First-principles data

formula, space group, case, theory, density of states within about 0.2 eV of the Fermi level [states/eV per atom]
Ag2Sn2C3, "R3m, rhombohedral", -, r2SCAN+rVV10, 0.230
InPbSi, "P63/mmc, hexagonal", under 1.5 GPa pressure, PBEsol, 0.420